Calculated properties

DFT (r2SCAN) run on Gd2 Mg1 O4 (Pnma) finished: density ρ = 6.47 g/cm^3, energy relative to the most stable decomposition products = 100 meV atom⁻¹, atomization energy per atom = 6.42 eV/atom
r²SCAN+rVV10 run on Fe3CoRh2 (P-3m1) finished: density ρ = 9.43 g/cm^3, energy relative to the most stable decomposition products = 26 meV atom⁻¹, atomization energy per atom = 5.43 eV/atom, N(EF) = 0.73 per eV per atom
DFT (r2SCAN) run on ThCo2 (P4332) finished: density ρ = 10.53 g/cm^3, energy relative to the most stable decomposition products = 126 meV atom⁻¹, atomization energy per atom = 5.13 eV/atom, N(EF) = 0.77 per eV per atom
DFT (r2SCAN) run on CuSc3O6 (C2/m) finished: density ρ = 4.29 g/cm^3, energy relative to the most stable decomposition products = 45 meV atom⁻¹, atomization energy per atom = 6.31 eV/atom
r²SCAN+rVV10 run on Cu1 O6 Sc2 Te1 (P-1) finished: density ρ = 5.21 g/cm^3, energy relative to the most stable decomposition products = 86 meV atom⁻¹, atomization energy per atom = 5.62 eV/atom
r²SCAN+U run on CeTm2O4 (R-3m) finished: density ρ = 9.31 g/cm^3, energy relative to the most stable decomposition products = 107 meV atom⁻¹, N(EF) = 0.23 per eV per atom
DFT (r2SCAN) run on Al1 B1 Co1 (C2/m) finished: density ρ = 5.47 g/cm^3, energy relative to the most stable decomposition products = 42 meV atom⁻¹, atomization energy per atom = 5.15 eV/atom, N(EF) = 0.19 per eV per atom
DFT (r2SCAN) run on CaMnHf2Se6 (Cmc21) finished: density ρ = 6.31 g/cm^3, energy relative to the most stable decomposition products = 93 meV atom⁻¹, atomization energy per atom = 4.81 eV/atom